Calculated properties

DFT-PBEsol predicts that RuOsK₂O₆ (R3̄m, rhombohedral) has a calculated E_gap of 0.0 eV.
DFT-PBEsol gives the (11-20) surface of La2BiTe (R-3m) (9.2 Å film) an E_vac − E_F of 3.2 eV.